Within AM05, V_Se⁰ (site 2 of 2) in triclinic MgCd₄S₃Se₂ (P1, no. 1) (30-atom cell, from the pure elements) (remark: doubtful: it includes the strain energy of another functional's geometry) is found to have an E_form of 2.69 eV. Within r2SCAN meta-GGA, the (101̄0) face of trigonal SrMgAg₂Zn₂ (P3̄m1, no. 164) (11.7 Å film) is found to have an average nearest-neighbor distance ⟨d_NN⟩ of 2.763 Å, a slab thickness between the outermost nuclei of 10.35 Å and a minimum interatomic distance of 2.563 Å. Within r2SCAN meta-GGA, V_Ti⁰ in tetragonal TiTa₅Pt₂ (P4̄m2, no. 115) (32-atom cell) is found to have a mean radial displacement of the defect's first coordination shell (positive outward) of -0.022 Å and a max. displacement of host atoms of 0.137 Å. Within optPBE-vdW, Ru_Sn in A15 Ta₃Sn (1 in 8) is found to have a D(E) averaged from about 0.4 eV below to about 0.4 eV above E_F of 0.943 states/eV per atom. Zr_Sc in tetragonal Sc₂AgSi₂ (P4/mbm, no. 127) (1 in 12) was studied in DFT-LDA, where its D(E) averaged from about 0.4 eV below to about 0.4 eV above E_F equals 0.473 states/eV per atom. Within r2SCAN0, Ir_Co (3-fold site) in triclinic Rb₅Co₂O₄ (P1̄, no. 2) (1 in 8) (remark: doubtful) is found to have a calculated maximum gap around the Fermi energy of 3.245 eV. Hf8Ru2CoRh (I4/mmm) was studied in DFT (PBEsol), where its D(E) averaged from about 0.4 eV below to about 0.4 eV above E_F equals 0.963 states/eV per atom, its spin polarisation of the electronic states near the Fermi level equals -2.23 %, its maximum atom-resolved spin moment equals 0.406 Bohr magnetons and its E_mix (ref. Hf₄RuRh and Hf₄RuCo, both P4/mmm) equals 5.901 meV/atom. The (110) face of tetragonal PdCrO₄ (I4₁md, no. 109) (6.7 Å film) was studied in DFT-LDA, where its calculated E_g equals 0.00 eV. Within PBEsol+DMFT, Mo_S⁰ (site 5 of 8) in monoclinic TaWMo₂S₈ (Pm, no. 6) (24-atom cell) is found to have a largest persistent d-electron local moment in the paramagnet of 0.923 Bohr magnetons and a highest instantaneous on-site magnetic moment of the d electrons of 1.868 Bohr magnetons. Within r2SCAN+SOC, trigonal Mg₂Sc₃Pd₄ (P3̄m1, no. 164) is found to have a volume per atom of 17.7 Å³/atom. A 2D sheet of trigonal MgI₂ (P3m1, no. 156) (4 layers) was studied in HSE06+D3, where its calculated minimum vertical band gap equals 4.860 eV. orthorhombic Y₈C₂BiSb₃ (Amm2, no. 38) was studied in r2SCAN meta-GGA, where its mean separation ⟨d⟩ between bismuth and its 9 closest neighbors equals 3.342 Å. Within HSE06 hybrid DFT, the (010) face of monoclinic Tl₂Se₅ (C2/m, no. 12) (12.3 Å film) is found to have an average nearest-neighbor distance ⟨d_NN⟩ of 2.585 Å, a slab thickness between the outermost nuclei of 12.67 Å and a minimum interatomic distance of 2.317 Å. monoclinic In₂Ga₃P₄As (Cm, no. 8) was studied in r2SCAN+SOC, where its calculated E_g equals 1.22 eV. tetragonal FeCo₂ (P4/mmm, no. 123) was studied in SOGGA, where its D(E) averaged from about 0.4 eV below to about 0.4 eV above E_F equals 1.079 states/eV per atom, its spin polarisation of the electronic states near the Fermi level equals -71.29 % and its maximum atom-resolved spin moment equals 2.719 Bohr magnetons. The (101) face of tetragonal Cr₃B₂ (P4/mbm, no. 127) (8.9 Å film) was studied in DFT (PBEsol) (remark: doubtful: the cells may be in different spin or electronic states, so their differences needn't come from the stated change), where its surface energy γ equals 4.09 J/m². Within PET-OMat-S (machine-learned potential), SrCo2GeN (Cmcm) is found to have an isotropic shear modulus μ (Hill approximation) of 66.04 GPa, a VRH-averaged elastic modulus E of 166.0 GPa, a polycrystalline Poisson's ratio ν (Hill average) of 0.257, a polycrystalline P-wave velocity of 5.522 km s⁻¹, a transverse sound velocity v_t of the polycrystalline aggregate of 3.159 km s⁻¹ and a Debye temperature Θ_D from the average sound velocity of 427.0 K. V_Sn⁰ in tetragonal TiNbSn₄ (I4/mcm, no. 140) (24-atom cell) was studied in DFT (PBEsol), where its D(E) averaged from about 0.4 eV below to about 0.4 eV above E_F equals 0.701 states/eV per atom. A thin film exposing the (0001) face of Fe₂Co₃ (about 10 Å thick ({111} on the underlying cubic axes), with Ru for the outermost Fe) was studied in DFT (PBEsol), where its D(E) averaged from about 0.2 eV below to about 0.2 eV above E_F equals 1.373 states/eV per atom, its spin polarisation of the electronic states near the Fermi level equals -21.99 % and its maximum atom-resolved spin moment equals 1.559 Bohr magnetons. Within HSEsol, the (100) face of orthorhombic Cd₂STe (Pmn2₁, no. 31) (13.1 Å film) is found to have an ionization potential (IP) of 6.13 eV. monoclinic GaSnBi (Cm, no. 8) was studied in DFT (PBEsol) (remark: doubtful: the k-mesh, or the interpolation on it, may be too coarse), where its lattice parameter a equals 4.859 Å, its unit-cell parameter b equals 4.872 Å, its c equals 6.783 Å, its volumetric mass density equals 8.784 g cm⁻³, its average nearest-neighbor distance ⟨d_NN⟩ equals 3.077 Å and its mean separation ⟨d⟩ between gallium and its 12 closest neighbors equals 3.218 Å. tetragonal Y₂VAsO₈ (I4̄, no. 82) was studied in vdW-DF3-opt2, where its bulk modulus equals 152 GPa. Within SevenNet-0 (machine-learned potential), Zn_Cu in tetragonal HfCuAl₅ (P4/mmm, no. 123) (1 in 4) is found to have a substitution energy E_sub of 0.95 eV. The (100) face of tetragonal Ni₂HfGe₂ (I4/mmm, no. 139) (5.7 Å film) was studied in r2SCAN+rVV10, where its E_vac − E_F equals 4.66 eV. Within DFT (PBEsol), V_Cu⁰ in triclinic BaCuBiTe₃ (P1̄, no. 2) (36-atom cell) is found to have a calculated maximum gap around the Fermi energy of 0.699 eV and a calculated ε(lowest unoccupied) − ε(highest occupied) of 0.000 eV. Within r2SCAN meta-GGA, Ga_In in cubic La₇In (Fm3̄m, no. 225) (1 in 4) is found to have a substitution energy E_sub of 0.37 eV. Within optB88-vdW, the (110) face of monoclinic Ca₃Pd₂As₄ (C2/m, no. 12) (8.1 Å film) is found to have an E_vac − E_F of 3.86 eV. Ni substituting for Rh in C15 LaRh2 (Fd-3m) (1 in 16) was studied in r2SCAN meta-GGA (remark: doubtful: the average over energy may be far from the value at the Fermi level itself, and can even change the other way), where its D(E) averaged from about 0.4 eV below to about 0.4 eV above E_F equals 0.578 states/eV per atom. CsRbIn2As2O (Cm) was studied in DFT-LDA (remark: doubtful: it includes the strain energy of another functional's geometry), where its E_mix (ref. Cs₂In₂As₂O and Rb₂In₂As₂O, both C2/m) equals 2.480 meV/atom. I_Ge⁰ in monoclinic RbGeBr₂I (P2₁/m, no. 11) (30-atom cell, from the pure elements) was studied in r2SCAN meta-GGA, where its E_form equals 1.69 eV. Within r2SCAN meta-GGA, a thin film exposing the (110) face of Sr₂MgZn (about 14 Å thick (on the ordered crystal's own axes), with Hg for the outermost Zn) is found to have a calculated E_g of 0.00 eV. The (110) face of tetragonal CrMn₂Co (P4/mmm, no. 123) (4.0 Å film) was studied in PBEsol+SOC (remark: doubtful), where its surface energy γ equals 2.72 J/m².